Simulation summary

Formula & Symmetry & Case & Theory & Substitution energy [eV] \\
\hline
ditungsten boride & #140 & Ni$_{\mathrm{W}}$, substitution level 1/16 & PBEsol & 0.53 \\